Task: estimate the r²SCAN+rVV10 result for the reaction O-H* + HfCpCl3 → O-Hf(C5H5)Cl2* + HCl (HfCpCl3 = trichloro(cyclopentadienyl)hafnium) at a full inhibitor layer of acetylacetone (enol) (bound by Hacac + OH* → C5H7O2* + H2O; 3.3 per nm²) on amorphous HfO2 with 6.7 OH per nm² (1.19 nm² cell) (remark: not checked against measurements; a surface atom is drawn up, over an unknown barrier; an unconfirmed saddle; one patch of a glass that a learned potential made).
Answer: ΔE‡ relative to the separated reactants 1.66 eV and transition-state energy difference between the inhibited and uninhibited surfaces (inhibited − uninhibited, each at its best site) 2.87 eV